1. gas-phase protolysis Ir(MeCp)(cod) + HI → Ir(cod)I + MeCpH, MeCpH: 1-methylcyclopentadiene, cod: 1,5-cyclooctadiene: transition-state theory with Eckart tunneling on ωB97M-V//ωB97X-D3(BJ) (remark: this method missed its lab check on rates) common logarithm of the limiting high-pressure reaction probability per collision at 100 °C -14.0, common logarithm of the limiting high-pressure reaction probability per collision at 200 °C -12.1, common logarithm of the limiting high-pressure reaction probability per collision at 300 °C -10.8, common logarithm of the limiting high-pressure reaction probability per collision at 400 °C -9.9
2. clean (10-10) surface of GaN, reaction N2H4(g) → NH2* + NH2* (dissociative adsorption; NH2 goes to the Ga atom and NH2 to the N atom) at two top atoms that surface each other across a trough (bare Ga and bare N), lateral cell area of 1.32 nm²: ωB97M-V//r²SCAN+rVV10 (remark: not checked against measurements) ΔE_ads before reaction (negative if bound) -2.11 eV, reaction energy relative to the separated reactants -1.65 eV
3. rutile titanium(IV) oxide [P42/mnm, #136], hydrogen interstitial, charge +1, Cs symmetry, local vibrational mode: the 2nd highest of 2, a bend or wag of H across its bond to O: r2SCAN (remark: the perfect host has unstable modes in r2SCAN) vibrational frequency in the harmonic approximation 1052 1/cm, harmonic LVM frequency with one ¹⁶O located 0.98 Å from the defect H replaced by ¹⁸O 1050 1/cm
4. ruthenium monoaluminide [Pm-3m, #221], fluorine interstitial, 1 bar F2 atmosphere, in the absence of compound formation: RPBE on rescaled r²SCAN geometries (remark: not checked against measurements) log₁₀ solubility of F (F/host atomic ratio) at 100 °C -22.1, log₁₀ solubility of F (F/host atomic ratio) at 400 °C -13.8, log₁₀ solubility of F (F/host atomic ratio) at 800 °C -9.9